Computed values

- amorphous InGaZnO4 of low density (5.53 g/cm³), In atom (bonded to 6 O; to 5 O without the defect; 2.63 Å from the defect) at interstitial H (charge +1; as a hydroxyl; nearest metals In at 2.6 Å, Zn at 2.7 Å, In at 2.8 Å, Ga at 3.0 Å and In at 3.1 Å): HSE06 on r²SCAN geometries (remark: such values missed their lab check, which had only other elements; a learned potential made the glass) nuclear quadrupole interaction constant C_Q(¹¹⁵In) -294 MHz